First-principles data

PET-OMat-S (machine-learned potential) run on Mn₄Ir₃PtSn₄ [P4̄3m, no. 215] (remark: not the ground state) finished: volume = 19.5 Å³/atom
HSE06 hybrid DFT run on TiCuGa [P6̄2m, no. 189] finished: volume = 14.5 Å³/atom